Computed values

When ScNi6Ge4 [P-6m2, no. 187] is calculated with DFT-r2SCAN, the lightness in the CIE L*a*b* color space is 76, the CIELAB a* is 4, the b* coordinate in CIELAB colour space is 6 and the chroma in the CIE L*a*b* colour space is 7.